Within r²SCAN, monoclinic Sr4TaP in P21/m is found to have a density of 3.75 g/cm3, a formation energy ΔEcp relative to the most competing phases of 66 meV atom⁻¹, a cohesive energy (E_coh) of 3.55 eV/atom and a density of states at the Fermi energy of 0.37 per eV per atom.
monoclinic Cu2Ga2TaSe5 in C2/m was studied in r²SCAN+rVV10, where its density equals 6.71 g/cm3, its formation energy ΔEcp relative to the most competing phases equals 85 meV atom⁻¹, its cohesive energy (E_coh) equals 4.17 eV/atom and its density of states at the Fermi energy equals 0.13 per eV per atom.
monoclinic Mn5NiSi6 in P21 was studied in r²SCAN, where its density equals 5.99 g/cm3, its formation energy ΔEcp relative to the most competing phases equals 22 meV atom⁻¹, its cohesive energy (E_coh) equals 4.40 eV/atom and its density of states at the Fermi energy equals 0.30 per eV per atom.
Within r²SCAN+rVV10, orthorhombic Cr4Sb2P3 in Pmn21 is found to have a density of 5.90 g/cm3, a formation energy ΔEcp relative to the most competing phases of 39 meV atom⁻¹, a cohesive energy (E_coh) of 3.85 eV/atom and a density of states at the Fermi energy of 0.17 per eV per atom.